At the ωB97M-V//PBE0-D3(BJ) level, the gas-phase reaction TaO(OiPr)3 → TaO(OH)(OiPr)2 + propene (remark: not checked against measurements) shows an enthalpy of reaction at 298 K of 71.8 kJ/mol, a Gibbs energy change on reaction at 298 K and 1 bar of 14 kJ/mol, a Gibbs energy change on reaction at 500 K and 1 bar of -28 kJ/mol and a Gibbs energy change on reaction at 700 K and 1 bar of -70 kJ/mol.
At the PBE0-D3(BJ) level, the gas-phase reaction Pb(NEt2)2 → Pb(NHEt)(NEt2) + C2H4 (remark: not checked against measurements) shows an enthalpy of reaction at 298 K of 76.5 kJ/mol and a reaction entropy ΔSr (298 K, 1 bar) of 168 J/(mol K).
According to ωB97M(2)//PBE0-D3(BJ), the gas-phase reaction AlI3 + H2O → AlI2(OH) + HI (remark: not checked against measurements) has an enthalpy of reaction at 298 K of 9.9 kJ/mol.
At the CCSD(T)//PBE0-D3(BJ) level, the gas-phase reaction SiH2Me2 → SiMe2 + H2 shows an enthalpy of reaction at 298 K of 231.6 kJ/mol.